Computed values

Within r²SCAN, lithium copper magnesium oxide (LiCuMg2O4) (space group C2/c) is found to have a distance between the nearest copper and oxygen atoms of 1.86 Å, a distance between the nearest lithium and oxygen atoms of 1.97 Å and a distance between the nearest magnesium and oxygen atoms of 2.01 Å.
Within r²SCAN+rVV10, sodium gold thorium selenide (NaAuThSe3) (space group Cmcm) is found to have a calculated energy band gap of 1.66 eV.
Within r²SCAN, intermetallic SrMgPd (space group P4/nmm) is found to have a L* (CIELAB colour) of 83, a redness (a*) of 4, a yellowness (b*) of 12 and a C* of 13.
intermetallic Fe2Pd9In (space group P4/mmm) was studied in r²SCAN, where its iron 3d occupation number per atom equals 6.3, its occupied Fe 3d band center relative to the Fermi level equals -4.04 eV, its palladium 4d occupation number per atom equals 9.3, its occupied Pd 4d band center relative to the Fermi level equals -2.82 eV, its indium 5s occupation number per atom equals 1.1 and its occupied In 5s band center relative to the Fermi level equals -6.00 eV.